In6PSb5 (C222), at 1.5 gigapascals by PET-OMat-S (machine-learned potential) -> lowest optical phonon at the zone centre (negative if imaginary) 33.41 cm⁻¹
Cd3AsClI2 (Pm), on the lattice of Cd3SbClI2 by MACE-MPA-0 (machine-learned potential) -> lowest optical phonon at the zone centre (negative if imaginary) -30.05 cm⁻¹
La4Cd3Ga (R-3m), on the lattice of La4Zn3Ga by PET-OMAD-S (machine-learned potential) -> lowest optical phonon at the zone centre (negative if imaginary) 39.68 cm⁻¹
Sr2TeI2 (P-3m1), (0001) biaxial strain, ε = +2% by LDA -> lowest optical phonon at the zone centre (negative if imaginary) 47.44 cm⁻¹
Al2In3P2As3 (Imm2), +3% shear, axes [100] and [001] by HSE06 -> lowest optical phonon at the zone centre (negative if imaginary) 49.86 cm⁻¹
Co2TaB2 (I4/mmm) by SevenNet-l3i5 (machine-learned potential) -> lowest optical phonon at the zone centre (negative if imaginary) 147.7 cm⁻¹
stannite CdCu2SiTe4 (I-42m), (001) biaxial strain, ε = +0.5% by HSE06 -> lowest optical phonon at the zone centre (negative if imaginary) 45.12 cm⁻¹
TaNa3Se2Po2 (Fmm2) by PBEsol -> lowest optical phonon at the zone centre (negative if imaginary) 43.94 cm⁻¹
Li2MgSiTe4 (I-42m) by PBEsol -> lowest optical phonon at the zone centre (negative if imaginary) 41.85 cm⁻¹, mean electronic relative permittivity 6.509, long-wavelength refractive index (mean over directions) 2.551
Cs2AgRhCl6 (Fm-3m) by PBEsol -> lowest optical phonon at the zone centre (negative if imaginary) 53.09 cm⁻¹
AuKNaAs (Ama2) by HSEsol+SOC -> lowest optical phonon at the zone centre (negative if imaginary) 51.78 cm⁻¹
ordered Sr0.5Ca0.5S (R-3m) by PBEsol -> lowest optical phonon at the zone centre (negative if imaginary) 130.9 cm⁻¹, mean electronic relative permittivity 5.040, long-wavelength refractive index (mean over directions) 2.245, birefringence (extraordinary less ordinary index) 0.004
In3Al3P2Sb4 (P3m1), at 3 GPa by PET-OMAD-S (machine-learned potential) -> lowest optical phonon at the zone centre (negative if imaginary) 25.16 cm⁻¹
Ba4P2ClBr (P2/m) by r²SCAN -> lowest optical phonon at the zone centre (negative if imaginary) 52.83 cm⁻¹, mean electronic relative permittivity 5.006, long-wavelength refractive index (mean over directions) 2.237
lithium platinate (C2/m), at 10 gigapascals by r²SCAN -> lowest optical phonon at the zone centre (negative if imaginary) 165.0 cm⁻¹, mean electronic relative permittivity 5.089, long-wavelength refractive index (mean over directions) 2.256
AgPbSeF (P4/nmm), -1.5% biaxial strain in the (001) plane, other dimensions held by N12 -> lowest optical phonon at the zone centre (negative if imaginary) 45.25 cm⁻¹, mean electronic relative permittivity 10.02, long-wavelength refractive index (mean over directions) 3.165
CsCl-type cobalt monosilicide, +1% uniaxial deformation along [001] by PET-OMat-S (machine-learned potential) -> lowest optical phonon at the zone centre (negative if imaginary) 264.0 cm⁻¹
LuCuSe2 (P3m1), using the CuGaSe2 cell parameters by r²SCAN -> lowest optical phonon at the zone centre (negative if imaginary) 46.38 cm⁻¹
SrLaPSe (R3m), +1.6% biaxial strain in the (0001) plane by r²SCAN -> lowest optical phonon at the zone centre (negative if imaginary) 91.50 cm⁻¹, mean electronic relative permittivity 7.208, long-wavelength refractive index (mean over directions) 2.685
B19 RhMo, +2.4% uniaxial deformation along [010] by PBEsol -> lowest optical phonon at the zone centre (negative if imaginary) 77.15 cm⁻¹
Ti2W2N3 (I4/mmm) by PBEsol -> lowest optical phonon at the zone centre (negative if imaginary) 96.78 cm⁻¹, resistivity from phonons at 300 K (in the basal plane) 19.34 μΩ cm, resistivity from phonons at 300 K (along c) 16.06 μΩ cm, electron-phonon coupling constant λ 0.536, electrons' mean free path at 300 K 5.587 nm
SnSc2Te4 (Cmmm) by PBEsol -> lowest optical phonon at the zone centre (negative if imaginary) 49.37 cm⁻¹
Cu6SnWSe4S4 (Imm2), +1.6% biaxial strain in the (010) plane by r²SCAN -> lowest optical phonon at the zone centre (negative if imaginary) 50.30 cm⁻¹
HfZrBa2O6 (P4/mmm) by PBEsol -> lowest optical phonon at the zone centre (negative if imaginary) 80.20 cm⁻¹